* fcc Cu Σ5 (001) twist grain boundary containing F, Γ = 1/0.64 atoms/nm²: DFT-r2SCAN (remark: only its sign was checked against measurements) Rice-Wang change in the work of separation per solute atom (negative if embrittling) (solute left where the cleavage finds it) -1.46 eV, change in the work of separation per area (solute left where the cleavage finds it) -0.37 J/m²